DFT results

We ran r2SCAN meta-GGA on TiW2Mn2 (space group R-3m, no. 166) and found that its K_0 is 159 GPa. When Co2FeOsO6 (space group R3, no. 146) is calculated with r2SCAN+U, the K_0 is 192 GPa.